Computed values

pair of neutral As and Cd atoms in vacuum, lowest electronic state found, classical scattering, repulsive part of the potential, vs. center-of-mass energy
functional: scalar-relativistic r²SCAN
remark: not checked against measurements
σMT(E = 100 eV): 4.53 Å²
σMT(E = 300 eV): 2.93 Å²
σMT(E = 1000 eV): 1.63 Å²
σMT(E = 3000 eV): 0.852 Å²

pair of neutral S and Y atoms in vacuum, lowest electronic state found, classical scattering, repulsive part of the potential, vs. center-of-mass energy
functional: scalar-relativistic r²SCAN
remark: not checked against measurements
σMT(E = 100 eV): 4.02 Å²
σMT(E = 300 eV): 2.40 Å²
σMT(E = 1000 eV): 1.15 Å²
σMT(E = 3000 eV): 0.549 Å²